Simulation summary

r2SCAN meta-GGA run on PdSi (palladium monosilicide) (P4/nmm, #129) finished: C13 = 121.0 GPa, C33 = 345.0 GPa, C44 = 83.82 GPa, Poisson's ratio (Hill) = 0.336
r2SCAN meta-GGA run on Sc2LaNSe2 (P-3m1, #164) finished: V/N = 19 A^3/atom
DFT (PBEsol) run on TaNiCu4 (F-43m) finished: DOS near E_F (about ±0.4 eV) = 0.491 states/eV per atom
DFT-LDA run on hexagonal molybdenum phosphide, +1.5% biaxial strain in (0001), no Poisson relaxation finished: DOS near E_F (about ±0.2 eV) = 0.448 states/eV per atom, average band velocity magnitude at E_F = 5.592 10⁵ m/s